First-principles data

At the r2SCAN + spin-orbit coupling level, Mg5Sb4Sr in P-3m1, #164 (remark: The undoped crystal's own electrons and holes change the coefficient by 10 μV/K or more up to 10¹⁸ per cm³ at 600 K and up to 10¹⁹ at 900 K, and the second set's often at heavier doping and lower temperature too. Those values hang on the gap, and on giving electrons and holes the same relaxation time. r2SCAN usually makes a gap too narrow. HSE06 gives these bands a gap of 0.71 eV) shows a σa/τ (undoped, 300 K) of 5.9e-06 ×10¹⁸ per Ω m s and an undoped electrical conductivity over relaxation time along the c axis at 300 K of 8e-06 ×10¹⁸ per Ω m s.
At the r2SCAN level, AuCCoSc2 in P4/mmm, #123 shows a gold electric field gradient (Vzz) of -1.69 ×10²¹ V/m², an Au quadrupolar asymmetry parameter ηQ of 0.00, a modulus of the gold nuclear quadrupole coupling e²Qq/h of 22.4 MHz and a highest pure quadrupole resonance frequency of gold of 11.2 MHz.
According to r2SCAN, the 193Ir Mössbauer spectrum of Ce3Cu2Ir2Si4 in Immm, #71 has a ΔEQ(Ir) of -0.97 mm/s, an iridium electric field gradient (Vzz) of -6.28 ×10²¹ V/m² and an Ir quadrupolar asymmetry parameter ηQ of 0.13.
According to r2SCAN with HSE06 band edges, a La-on-Ta antisite (La_Ta) in Ba2LaO6Ta in P21/c, #14 (Δμ at the growth limit of lowest defect ΔHf) (remark: further charges may be stable) has a defect formation enthalpy with the Fermi energy at midgap of 0.57 eV.